{"formula": "tantalum nitride", "sg": "P-6m2, #187", "case": "crystallizing in a WC-type lattice", "xc": "DFT (r2SCAN)", "lattice constant a [Å]": 2.936, "unit cell dimension c [Å]": 2.885}
{"formula": "a 6-atom Sb cluster on Si(111), with one H on each top Si atom", "xc": "r²SCAN+rVV10", "remark": "this method missed its lab check; reactions weren't searched for, so a lower one may exist", "energy of the configuration with broken surface bonds relative to the lowest-energy intact one [eV]": -0.25}
{"formula": "O interstitial in amorphous In-Ga-Zn-O (In:Ga:Zn = 5:1:6)", "case": "at a site where it rests at charge 0 as a peroxide ion, with O bonded to Zn at 2.15 Å, In at 2.26 Å, Zn at 2.45 Å, and O bonded to Zn at 2.01 Å, In at 2.23 Å, Ga at 2.32 Å", "xc": "hybrid DFT (HSE06)", "remark": "a learned potential made the glass; not checked against measurements, and a related check on crystals missed; one site in one model", "ε(0/-2) − E_v [eV]": 1.68}
{"formula": "amorphous HfO2 surface bearing 6.7 OH groups per nm²", "case": "dichlorobis(cyclopentadienyl)hafnium adsorbed on a full inhibitor layer of (dimethylamino)trimethylsilane (bound by SiMe3(NMe2) + H* → SiC3H9* + C2H7N; 2.5 per nm²), less one molecule per cell,, 10 Pa gas pressure, 1.19 nm² cell", "xc": "transition-state theory on HSE06-D3(BJ)//r²SCAN+rVV10", "remark": "not checked against measurements; one patch of a glass that a learned potential made; with estimated vibrations", "log10 of the fractional coverage of physisorbed or chemisorbed intact molecules in equilibrium with the gas at 250 °C, not counting reactions": -1.8}
{"formula": "β-Si3N4(0001) with surface densities of 6.0 NH2/nm² and 6.0 NH/nm²", "case": "etch step (*N)2SiF2 + Cl2(g) → (*N)SiClF2 + *NCl (Cl2 breaking the Si-N back bond; once the site has reacted with 1 HF; the site also has a dative bond to *NH2), surface unit cell of 1.50 nm²", "xc": "ωB97M-V//r²SCAN+rVV10", "remark": "not checked against measurements", "adsorption energy before reaction (negative if bound) [eV]": -0.20, "reaction energy with the separated reactants as the zero of energy [eV]": 0.64}
{"formula": "individual Ru atom on the (211) surface of Mo", "xc": "r²SCAN+rVV10", "remark": "the program warned about an electronic state; the slab's magnetism may be an artefact", "shortest interatomic distance to Mo at the equilibrium adsorption site (lowest in energy) [Å]": 2.39, "Δz from the clean surface's topmost atom, at the most stable binding site [Å]": 1.07, "Bader charge in the most favourable adsorption site [e]": -0.71, "absolute Hirshfeld spin moment of the adatom at its most stable site [Bohr magnetons]": 0.05}
{"formula": "F substituting for one Al atom at a depth of 1.1 Å in Al-terminated Al3Ti(110)", "case": "structural relaxation displaces fluorine from the site", "xc": "r²SCAN+rVV10 on rescaled rev-vdW-DF2 geometries", "remark": "the same calculation in rev-vdW-DF2 missed its lab check on pure metals", "incorporation energy of F in place of Al (F supplied by gaseous HF minus ½ H2, displaced atom going to crystalline Al) [eV]": 0.69, "segregation energy relative to the equivalent site 4.0 Å below the surface (negative if this site is favored) [eV]": -0.99}
{"formula": "tungsten carbide", "sg": "P-6m2, #187", "case": "unsupported (10-10) film with a thickness of 0.51 nm, made, 4 atomic layers thick, inequivalent surfaces, C termination on top, current in the [0001] direction at 300 K", "xc": "DFT (r2SCAN)", "remark": "not checked against measurements; magnetic here, unlike the bulk, perhaps spuriously; functionals differ widely on its moments", "G_ball/W [G₀/nm]": 7.09, "Sharvin conductance per unit area [×10¹⁵ S/m²]": 1.09, "specific ballistic conductance (G/A) divided by its bulk value": 4.91, "σ/σ_bulk (same constant τ)": 3.73, "percentage of ballistic conductance carried by majority-spin electrons [%]": 43}